First-principles data

crystal & system & functional & remark & ¹⁷O quadrupolar coupling constant C_Q [MHz] & EFG asymmetry parameter η \\
\hline
In$_2$O$_3$ in the amorphous state & O atom (bonded to 4 In; 2.89 Å from the defect) at interstitial H (charge -1; as H on metal; nearest metals In at 1.9 Å, In at 2.8 Å, In at 2.8 Å, In at 3.1 Å and In at 3.5 Å) & r²SCAN & such values missed their lab check; a learned potential made the glass; usually not the lowest form at this charge & -1.37 & 0.62 \\